| Compound | Case | Method | Remark | Result |
|---|---|---|---|---|
| In-Ga-Zn oxide (amorphous, 2:1:1 metal atomic ratio) | O atom (bonded to 1 In and 2 Ga at 1.84 to 2.19 Å), defect-free quenched configuration #6 | LAK on r²SCAN geometries | such values missed their lab check; a learned potential made the glass | ¹⁷O quadrupolar coupling constant C_Q 4.79 MHz |
| Cl-terminated Si(100)-(2×1), one Cl per dimer atom | etch step (*Si)2SiCl2 + Cl(g) → (*Si)SiCl3 + *Si• (Cl• breaking the Si-Si back bond; once the site has reacted with 1 Cl2), 1.18 nm² surface cell | r²SCAN+rVV10 | not checked against measurements; includes the strain of a crowded layer; the path was followed in a higher electronic state; without the halogen atom's spin-orbit coupling | reaction energy from the separated reactants to the product -2.63 eV |